Simulation summary

compound & symmetry & case & measured & theory & remark & result \\
\hline
SrPbBr4 & P4/nmm & at 4 GPa & - & r²SCAN+D3(BJ) & - & volume 28 A^3/atom \\
cobalt nitride Co₃N₄ & F4̄3m & using the Co₃O₄ cell parameters & - & PBEsol & doubtful & N(E) within ~0.4 eV of EF 0.828 states/eV per atom \\
ordered Mg₀.₈Cd₀.₂O & I4/m & - & - & r²SCAN & - & volume 10 A^3/atom \\
strontium barium zirconium oxide SrBaZr₂O₆ & P4/mmm & - & - & PBE & - & enthalpy of formation -3.3 eV per atom \\
Hf2GeSiO8 & Cmmm & - & - & PBE & - & volume 11 A^3/atom \\
Br1 Cr1 S1 & Pmmn & - & - & rev-vdW-DF2 & - & enthalpy of formation -0.9 eV per atom \\
Sc-Ni-Zn compound ScNiZn₂ & Fm3̄m & - & - & r²SCAN & doubtful: it includes the strain energy of another functional's geometry & enthalpy of formation -0.3 eV per atom \\
tin oxide SnO₂ & P3₂21 & - & SnO2 (P42/mnm): shear modulus 101.7 GPa, Young's modulus 230 GPa (typical, dense ceramic) & SevenNet-0 (machine-learned potential) & - & polycrystalline shear modulus in the Voigt-Reuss-Hill approximation 7.90 GPa; aggregate Young's modulus Y (VRH) 20.85 GPa; c11 25.40 GPa; c12 15.18 GPa; c13 12.04 GPa; c33 49.78 GPa \\